DFT results

crystal; system; functional; remark; band position with Morse anharmonic correction [cm⁻¹]
low-cristobalite SiO₂(101) (single-silanol coverage: 4.9 nm⁻²); band of the O-H stretch of weakly hydrogen-bonded OH bonded to Ru and Si (one mode per cell) at the reacting site after the step Ru(chd)(CO)3 → Ru(chd)(CO)2* + CO (chd = 1,3-cyclohexadiene), 1.6 nm² supercell; r2SCAN+rVV10; "such values missed their lab check in r2SCAN+rVV10; the product may have lower forms; rough for a hydrogen-bonded group"; 3477